Ge, substitutional Ta impurity (Ta_Ge), charge +1, Ta relaxed off the site, like an interstitial beside a vacancy | r²SCAN | smallest eigenvalue of the on-site force-constant matrix of Ta 11.2 eV/Å² | intermediate principal value of the onsite force-constant tensor Φ_ii of the tantalum atom 13.7 eV/Å² | maximum principal value of the onsite force-constant tensor Φ_ii of the tantalum atom 15.6 eV/Å²